First-principles data

With PBEsol on HSE06 geometries, we obtain for Cd on Ga's site next to Cd on Ga's site in zinc-blende GaP in F-43m (charge -1, spin 1/2, about C2v symmetry, nucleus: P with 3 Ga at 2.33 to 2.35 Å and 1 Cd at 2.53 Å, 3.92 Å from the atom with the most spin, mean of 2 alike) (remark: the isotropic part lacks core polarization; in a test radical the isotropic part was over 25% off the all-electron value) an isotropic ³¹P hyperfine coupling a of 57.1 MHz and an axial ³¹P hyperfine coupling b (A∥ = a + 2b) of 39.6 MHz.

With r²SCAN on HSE06 geometries, we obtain for the Mn_{In} defect in indium(III) phosphide (charge -1, spin 5/2, about Td symmetry, nucleus: P with 4 In at 2.55 to 2.57 Å, 6.43 Å from the atom with the most spin, mean of 12 alike) (remark: the isotropic part lacks core polarization) an isotropic ³¹P hyperfine coupling a of 4.54 MHz and an axial ³¹P hyperfine coupling b (A∥ = a + 2b) of 0.52 MHz.